Simulation summary

scalar-relativistic MP2 predicts that an isolated pair of neutral C and Fe atoms (lowest electronic state found, spin-unrestricted) (remark: unlike r2SCAN's) has a difference between the numbers of majority- and minority-spin electrons at 1.2 Å of 0.00 and a difference between the numbers of majority- and minority-spin electrons at 1.4 Å of 0.00.
scalar-relativistic r2SCAN predicts that a neutral Te atom interacting with a neutral Os atom in vacuum (lowest-energy spin-unrestricted solution found) has a difference between the numbers of majority- and minority-spin electrons at 1.6 Å of 0.00, a difference between the numbers of majority- and minority-spin electrons at 1.8 Å of 2, a difference between the numbers of majority- and minority-spin electrons at 2 Å of 2 and a difference between the numbers of majority- and minority-spin electrons at 2.2 Å of 4.
scalar-relativistic r2SCAN gives an isolated pair of neutral Be and S atoms (lowest electronic state found, spin-unrestricted) a difference between the numbers of majority- and minority-spin electrons at 0.07 Å of 2, a difference between the numbers of majority- and minority-spin electrons at 0.1 Å of 2, a difference between the numbers of majority- and minority-spin electrons at 0.125 Å of 2, a difference between the numbers of majority- and minority-spin electrons at 0.15 Å of 2, a difference between the numbers of majority- and minority-spin electrons at 0.2 Å of 0.00 and a difference between the numbers of majority- and minority-spin electrons at 0.25 Å of 0.00.
scalar-relativistic r2SCAN predicts that an isolated pair of neutral Cu and In atoms (lowest electronic state found, spin-unrestricted) has a difference between the numbers of majority- and minority-spin electrons at 0.7 Å of 2, a difference between the numbers of majority- and minority-spin electrons at 0.8 Å of 2, a difference between the numbers of majority- and minority-spin electrons at 0.9 Å of 2, a difference between the numbers of majority- and minority-spin electrons at 1 Å of 2, a difference between the numbers of majority- and minority-spin electrons at 1.1 Å of 2 and a difference between the numbers of majority- and minority-spin electrons at 1.2 Å of 2.